First-principles data

Q: What does r²SCAN shifted to the HSE06 gap give for NaAg2Be2F7 [R32, #155]?
A: The n_∞ is 1.53, the ε_∞ is 2.33, the refractive index at a wavelength of 589 nm is 1.54, the birefringence Δn at long wavelengths is 0.030, the birefringence at a wavelength of 589 nm is 0.032 and the ν_d is 51.

Task: estimate the DFT-r2SCAN result for La2RhPt4Sn3 [P-4m2].
Answer: real relative permittivity (n² − k²) at 633 nm -0.48 and imaginary part of the dielectric function at 633 nm 16

Task: estimate the DFT-r2SCAN result for Y2Ni2Cu [Immm, #71].
Answer: interband part of Im ε(ω) at a photon energy of 3 eV 13 and interband part of Im ε(ω) at a photon energy of 5 eV 5.6

Task: estimate the DFT-r2SCAN result for Ca2Ir4GaGe3 [P-4m2, #115].
Answer: incompressibility 147 GPa

Q: What does r²SCAN+U give for VOF [Pnma]?
A: The m_e* is 5.90 m₀.

Task: estimate the DFT-r2SCAN result for K2TlRh3F12 [R-3m, #166].
Answer: m_e* (∥ ab) 4.1 m₀

Q: What does r²SCAN+U+rVV10 give for KNiCoCl6 [P312, #149]?
A: The mean K Bader volume is 21.7 Å³, the mean Ni Bader volume is 10.0 Å³, the mean Co Bader volume is 8.7 Å³ and the mean Cl Bader volume is 28.2 Å³.

Q: What does DFT-r2SCAN give for Sc5Mn2Al4 [Pbam, #55]?
A: The calculated bandgap energy is 0.00 eV.

Q: What does r²SCAN+rVV10 give for Rb3Ca2Br6F [I4/mmm, #139]?
A: The m_e* (DOS) is 0.40 m₀, the conduction band effective density of states N_c at room temperature is 6.3e+18 cm⁻³, the E_CB2 − E_CB1 is 0.28 eV, the effective hole mass is 5.4 m₀, the hole DOS effective mass is 8.7 m₀ and the valence band effective density of states N_v at room temperature is 6.5e+20 cm⁻³.

Q: What does DFT-r2SCAN give for HfZrCu2Si4 [P4mm, #99]?
A: The unscreened Drude ħω_p is 4.35 eV, the minimum principal-axis bare plasma energy ħω_p,min is 3.50 eV, the lowest plasmon energy ħω_pl is 18.21 eV, the fraction of incident sunlight absorbed by an opaque specimen is 45 %, the fraction of daylight transmitted by a 10-nm-thick film is 22 % and the hyperbolic window width is 0.00 eV.

Q: What does DFT-r2SCAN give for CsBa2ReO6 [R-3, #148]?
A: The m_e* (∥ ab) is 1.5 m₀ and the electron effective mass m_e* along the c direction is 1.1 m₀.

Q: What does DFT-r2SCAN give for CaNiGe [C2/m, #12]?
A: The mean Ca Bader volume is 14.6 Å³, the mean Ni Bader volume is 18.1 Å³ and the mean Ge Bader volume is 27.0 Å³.

Q: What does DFT-r2SCAN give for LaMgAl4 [P6/mmm, #191]?
A: The size of the Mg NMR quadrupolar coupling C_Q is 2.40 MHz, the highest nuclear quadrupole resonance frequency of magnesium is 0.719 MHz, the V_zz(Al) is 1.10 ×10²¹ V/m², the Al-site field-gradient asymmetry parameter is 0.00, the size of the Al NMR quadrupolar coupling C_Q is 3.90 MHz and the highest nuclear quadrupole resonance frequency of aluminum is 1.17 MHz.

Q: What does DFT-r2SCAN give for YbPS4 [I41/acd, #142]?
A: The magnitude of the Yb spin magnetic moment with spin-orbit coupling is 0.57 μ_B.

Q: What does DFT-HSE06 give for CaPbMnBr6 [P-31c, #163]?
A: The max abs(m) in Mn atomic spheres is 4.56 μ_B.

Q: What does r²SCAN+rVV10 shifted to the HSE06 gap give for Rb2NpSe3 [C2/m, #12]?
A: The RI (λ = 589 nm, ⊥ ab plane) is 2.25, the principal refractive index at 589 nm (20° from b) is 2.50 and the refractive index at 589 nm for light polarized at 20° to a is 2.53.